| Formula | Space group | Case | Method | QTAIM charge of the Re atom with the defect in the +2 charge state [e] | QTAIM charge of the Re atom with the defect in the +1 charge state [e] | QTAIM charge of the Re atom with the defect in the 0 charge state [e] | QTAIM charge of the Re atom with the defect in the -1 charge state [e] |
|---|---|---|---|---|---|---|---|
| GaAl3P4 | P-43m | Re on Al's site, an ordered alloy | r2SCAN meta-GGA | 0.74 | 0.66 | 0.56 | 0.46 |